Simulation summary

Q: What does RPBE//rev-vdW-DF2 give for SiBrCH<sub>3</sub>* → CH<sub>3</sub>* + SiBr* on the Si-terminated ZrSi<sub>2</sub>(021) surface (c < a < b) (remark: not checked against measurements)?
A: The energy change of the surface reaction, each species adsorbed on its own is -0.52 eV.

Q: What does r2SCAN+rVV10 give for the reaction Ti-O + HF → Ti-F + H-O of one molecule with one Ti-O bond in non-crystalline SrTiO<sub>3</sub> (at one 1.8 Å bond picked as typical, with the attacked Ti bonded to 4 O, and the leaving O to 1 Ti and 4 Sr at angles of 83°, 86°, 106° and 120° to the bond) (remark: this method missed its lab check on reaction energies; a learned potential made the glass; other bonds change too; the search is unsure in glasses with a metal; the molecule falls apart with no barrier; the attacked bond doesn't fully break)?
A: The ΔE<sub>rxn</sub> (vs. free molecule + empty glass, negative = favourable) is -0.82 eV.